Computed values

r2SCAN+rVV10 predicts that melt-quenched amorphous Si21C51H28 (mass density 2.037 g cm⁻³) (remark: a learned potential made the glass; the alloy has partly unmixed; this method failed its lab check; its conductivities tend to be low) has a diffuson thermal conductivity (Allen-Feldman) at 300 K of 0.761 W/m·K and an α(300 K) of 0.425 mm²/s. r2SCAN+rVV10 predicts that melt-quenched amorphous 71.9SnO2-24SiO2-4.2In2O3 (mol%) (remark: a learned potential made the glass) has an ion-clamped dielectric constant of 3.70 and an ε(0) of 12.1. r2SCAN+rVV10 gives melt-quenched amorphous 44.2In2O3-45ZnO-10.9Al2O3 (mol%) (remark: a learned potential made the glass) a specific heat capacity in the harmonic approximation at 100 K of 0.186 kJ/(kg K), a specific heat capacity in the harmonic approximation at 150 K of 0.270 kJ/(kg K), a specific heat capacity in the harmonic approximation at 200 K of 0.335 kJ/(kg K), a specific heat capacity in the harmonic approximation at 250 K of 0.383 kJ/(kg K), a specific heat capacity in the harmonic approximation at 300 K of 0.417 kJ/(kg K) and a specific heat capacity in the harmonic approximation at 400 K of 0.460 kJ/(kg K). DFT-r2SCAN predicts that a-Zr64Si36 (remark: a learned potential made the glass) has a volumetric mass density of 5.747 g/cm³, a CN_avg of 11.83, an average bond length of 3.045 angstrom and a formation energy E_f of -0.581 eV/atom.